With MGGAC, we obtain for ordered Ga₀.₆₂₅Al₀.₃₇₅P (Cm) a theoretical largest gap near E_F of 2.257 eV and a theoretical occupied-unoccupied gap of 2.257 eV.